Simulation summary

Task: estimate the hybrid DFT (HSE06) result for extra O atom at an interstitial site near the amorphous HfO2/amorphous InGaZn4O7 interface (0.1 Å into the amorphous HfO2 from interface 2, bonded to 1 O at charge +2, bonded to 2 Hf + 1 In at charge -2) (remark: one site in one model; a metastable level; the glass itself may hold the carrier; the defect moves or rebonds away from this site; not converged with the cell's size; its depth differs with its charge; this method missed its lab check).
Answer: (-1/-2) charge transition level above the a-InGaZn4O7 VBM 0.90 eV, E_CBM(a-InGaZn4O7) − ε(-1/-2) 1.57 eV, (-1/-2) charge transition level above the a-HfO2 VBM 0.91 eV and E_CBM(a-HfO2) − ε(-1/-2) 4.64 eV

Task: estimate the DFT (r2SCAN) result for N on O's site near the interface of amorphous Al2O3 on amorphous InGaZn4O7 (5.2 Å into the amorphous Al2O3 from interface 1, at a site bonded to 3 Al) (remark: one site in one model; the same calculation in HSE06 missed its lab check).
Answer: (+1/-1) charge transition level above the a-InGaZn4O7 VBM 1.16 eV